## monoclinic gallia, Ir_Ga, on the Ga site with 6 O neighbours at a mean 2.00 Å, net spin 1 μB at charge +1 and 0 μB at charge 0
r2SCAN meta-GGA results
remark: the host also self-traps holes; such barriers missed their lab check, and real ones can be far lower
classical thermal barrier for hole capture from the 1D configuration-coordinate model, starting charge state 0: 0.31 eV
Marcus barrier height for hole trapping at the defect with charge 0: 0.30 eV

## AlN (aluminium nitride), V_N–Si_Al, net spin 0 μB at charge +2 and 1 μB at charge +1
HSE06 hybrid DFT results
remark: the pair isn't bound at some charges; from an extrapolated curve; such barriers missed their lab check, and real ones can be far lower
ΔE_b for electron capture, q = +2 (classical, from potential energy curves along the configuration coordinate): 0.64 eV